DFT results

diffusion of the pair of substitutional Zn and a vacancy on Ru sites along the Σ5 (310)[001] symmetric tilt grain boundary in CsCl-type RuAl was studied in RPBE (remark: not checked against measurements), where its segregation energy relative to the same defect in bulk RuAl (negative = favourable) equals -1.41 eV.